Computed values

Formula; Symmetry; Case; Method; Result
Sc2Sn2Te5; P-3m1; -; r2SCAN+rVV10; lowest optical phonon at the zone centre (negative if imaginary) 34.06 cm⁻¹
PtRb2Se2; Immm; in the Rb2PtS2 lattice; r2SCAN meta-GGA; "lowest optical phonon at the zone centre (negative if imaginary) 47.23 cm⁻¹; mean electronic relative permittivity 5.568; long-wavelength refractive index (mean over directions) 2.360"
SrO3; Aea2; -; SevenNet-0+D3(BJ) (machine-learned potential); lowest optical phonon at the zone centre (negative if imaginary) 56.41 cm⁻¹
Hf4AsGeN2; P-6m2; -; MACE-MPA-0 (machine-learned potential); lowest optical phonon at the zone centre (negative if imaginary) 54.31 cm⁻¹
rock-salt AsIn; Fm-3m; +2% biaxial (001) strain at constant perpendicular cell length; HISS; lowest optical phonon at the zone centre (negative if imaginary) 70.16 cm⁻¹
AlPdRhZn; P4mm; uniaxial [110] strain of -1.5%; HSE06 hybrid DFT; lowest optical phonon at the zone centre (negative if imaginary) 118.2 cm⁻¹
In3Al2P3As2; Imm2; +2% biaxial strain in the (001) plane; HSE06 hybrid DFT; lowest optical phonon at the zone centre (negative if imaginary) 51.89 cm⁻¹
AlSb3W2; P-4m2; -; MACE-MPA-0 (machine-learned potential); lowest optical phonon at the zone centre (negative if imaginary) 75.12 cm⁻¹
Ir3PtSn8; Pm-3m; -; DFT (PBEsol); lowest optical phonon at the zone centre (negative if imaginary) 81.56 cm⁻¹
Cl6Na2RbRh; R3; -; r2SCAN meta-GGA; lowest optical phonon at the zone centre (negative if imaginary) 57.24 cm⁻¹
LiO; P4_2/mnm; -; DFT-LDA; "lowest optical phonon at the zone centre (negative if imaginary) 98.69 cm⁻¹; mean electronic relative permittivity 2.608; long-wavelength refractive index (mean over directions) 1.615; birefringence (extraordinary less ordinary index) -0.151"
BBr3; P63/m; at 1 GPa; rVV10; lowest optical phonon at the zone centre (negative if imaginary) 39.57 cm⁻¹
AuCsSe2Zn; Cmme; +3.38% shear, axes [001] and [100]; r2SCAN meta-GGA; "lowest optical phonon at the zone centre (negative if imaginary) 40.83 cm⁻¹; mean electronic relative permittivity 5.325; long-wavelength refractive index (mean over directions) 2.308"
AlCuMg2Se4; I-42m; -; r2SCAN meta-GGA; lowest optical phonon at the zone centre (negative if imaginary) 67.88 cm⁻¹
ordered Cs0.4Li0.6I; C2/m; under 4 GPa pressure; r2SCAN meta-GGA; "lowest optical phonon at the zone centre (negative if imaginary) 40.76 cm⁻¹; mean electronic relative permittivity 3.539; long-wavelength refractive index (mean over directions) 1.881"
MoO4Zn; P2/c; -; DFT (PBEsol); lowest optical phonon at the zone centre (negative if imaginary) 91.52 cm⁻¹
Ag3BiTe4; I4/mmm; on the lattice of In3BiTe4; PET-OMat-S (machine-learned potential); lowest optical phonon at the zone centre (negative if imaginary) -73.80 cm⁻¹
Ta3TiCN3; P4mm; -; PET-OMAD-S (machine-learned potential); lowest optical phonon at the zone centre (negative if imaginary) 87.53 cm⁻¹
A-Gd2O3; -; -3.6% biaxial (10-10) strain at constant perpendicular cell length; rigid-ion Morse (force field); lowest optical phonon at the zone centre (negative if imaginary) 99.25 cm⁻¹
Cl4CuIn3; I-42m; -; DFT (PBEsol); "lowest optical phonon at the zone centre (negative if imaginary) -48.79 cm⁻¹; mean electronic relative permittivity 4.504; long-wavelength refractive index (mean over directions) 2.122"
Al2As3In3P2; Imm2; +3% shear, axes [100] and [001]; HSE06 hybrid DFT; lowest optical phonon at the zone centre (negative if imaginary) 49.86 cm⁻¹
CrNNb; P4/nmm; -; HSE12s; lowest optical phonon at the zone centre (negative if imaginary) 149.3 cm⁻¹
BMg3N3; P6_3/mmc; (11-20) biaxial strain, ε = +1%; DFT (PBEsol); lowest optical phonon at the zone centre (negative if imaginary) 53.49 cm⁻¹
Nb2TaW3; Amm2; -; DFT (PBEsol); "lowest optical phonon at the zone centre (negative if imaginary) 147.2 cm⁻¹; electron-phonon coupling constant λ 0.296; electrons' mean free path at 300 K 13.21 nm"
SrPb2Te3; P-3m1; -; DFT (PBEsol); lowest optical phonon at the zone centre (negative if imaginary) 46.12 cm⁻¹
B2La2NiPtRh4; I4/mmm; -; DFT (PBEsol); lowest optical phonon at the zone centre (negative if imaginary) 45.15 cm⁻¹
MgS5Se3Zn7; P3m1; -; DFT (PBEsol); "lowest optical phonon at the zone centre (negative if imaginary) 26.98 cm⁻¹; mean electronic relative permittivity 6.251; mean lattice thermal conductivity at 300 K 11.19 W/(m K); lattice thermal conductivity across the c axis at 300 K 12.57 W/(m K); lattice thermal conductivity along the c axis at 300 K 8.437 W/(m K); mean lattice thermal conductivity at 300 K with a single isotope of each element 11.69 W/(m K)"
ordered Ta2.5Nb0.5Rh; P-4m2; -; PET-OMAD-S (machine-learned potential); lowest optical phonon at the zone centre (negative if imaginary) 90.51 cm⁻¹
Ba3O2P2Se6; P-3m1; -; MACE-MPA-0+D3(BJ) (machine-learned potential); lowest optical phonon at the zone centre (negative if imaginary) -39.92 cm⁻¹
BaBrClH; Pm; (001) biaxial strain, ε = -1%; r2SCAN+D4; "lowest optical phonon at the zone centre (negative if imaginary) 48.10 cm⁻¹; mean electronic relative permittivity 3.030; long-wavelength refractive index (mean over directions) 1.741"
HfSn2Te6; C2/m; in the Sn2TiTe6 lattice; r2SCAN+rVV10; lowest optical phonon at the zone centre (negative if imaginary) 23.92 cm⁻¹
NaLi2BiI6; R3; -1.5% biaxial strain in the (0001) plane; r2SCAN meta-GGA; "lowest optical phonon at the zone centre (negative if imaginary) 37.53 cm⁻¹; mean electronic relative permittivity 4.627; long-wavelength refractive index (mean over directions) 2.151; birefringence (extraordinary less ordinary index) -0.031"